Computed values

According to MACE-MPA-0 (machine-learned potential), HfZr2N in C2 (-0.5% uniaxial strain along [100]) has a lowest Γ-point phonon frequency excluding acoustic modes (imaginary reported as negative) of 76.85 cm^-1.
According to PBEsol, Zn4SeS2Te in No. 8 (+3.6% uniaxial strain along [100], other dimensions held) has a lowest Γ-point phonon frequency excluding acoustic modes (imaginary reported as negative) of 52.00 cm^-1.
According to HSE06, RuRhZnSn in No. 216 (remark: doubtful: differences from other cells or methods may come from unequal k-meshes, smearings or other settings) has a lowest Γ-point phonon frequency excluding acoustic modes (imaginary reported as negative) of 186.8 cm^-1.
At the PBEsol level, Ti2Rh2AsP in No. 115 shows a lowest Γ-point phonon frequency excluding acoustic modes (imaginary reported as negative) of 146.4 cm^-1.
At the r2SCAN level, Nb6C2ON3 in No. 8 shows a lowest Γ-point phonon frequency excluding acoustic modes (imaginary reported as negative) of 183.9 cm^-1.
At the PET-OMat-S (machine-learned potential) level, vacancy-ordered double perovskite cesium hexabromozirconate shows a lowest Γ-point phonon frequency excluding acoustic modes (imaginary reported as negative) of 17.92 cm^-1.
At the PET-MAD-S 1.6 (machine-learned potential) level, FrNa2I2Br in No. 8 shows a lowest Γ-point phonon frequency excluding acoustic modes (imaginary reported as negative) of 29.35 cm^-1.
According to HSE06, Sr2Se3 in No. 109 (at 4 GPa) has a lowest Γ-point phonon frequency excluding acoustic modes (imaginary reported as negative) of 28.34 cm^-1.
At the r2SCAN level, Cs2PdF6 in No. 164 (at 20 GPa) shows a lowest Γ-point phonon frequency excluding acoustic modes (imaginary reported as negative) of 104.4 cm^-1, a mean high-frequency relative permittivity of 3.325, a polarization-averaged long-wavelength refractive index of 1.823 and a refractive index difference ne − no of -0.006.
According to PBEsol, Cu2In in C2/c (-1.2% biaxial strain in the (010) plane) has a lowest Γ-point phonon frequency excluding acoustic modes (imaginary reported as negative) of 48.85 cm^-1.
According to PBEsol, Ti6PtSn2 in No. 189 has a lowest Γ-point phonon frequency excluding acoustic modes (imaginary reported as negative) of 93.98 cm^-1.
According to rVV10, PtNO2F6 in No. 65 has a lowest Γ-point phonon frequency excluding acoustic modes (imaginary reported as negative) of -25.89 cm^-1.
According to PBEsol, Li2BeSiTe4 in I-4 (at 2 GPa) has a lowest Γ-point phonon frequency excluding acoustic modes (imaginary reported as negative) of 43.58 cm^-1, a mean high-frequency relative permittivity of 7.406, a polarization-averaged long-wavelength refractive index of 2.721 and a refractive index difference ne − no of 0.063.
At the HSE06+D3(BJ) level, magnesium metastannate in No. 11 (+3% biaxial strain in the (001) plane, other dimensions held) shows a lowest Γ-point phonon frequency excluding acoustic modes (imaginary reported as negative) of 78.60 cm^-1.
According to PET-OMat-S (machine-learned potential), MnGa in No. 198 has a lowest Γ-point phonon frequency excluding acoustic modes (imaginary reported as negative) of 86.59 cm^-1.
According to r2SCAN, K2LiYI6 in No. 225 has a lowest Γ-point phonon frequency excluding acoustic modes (imaginary reported as negative) of -33.34 cm^-1.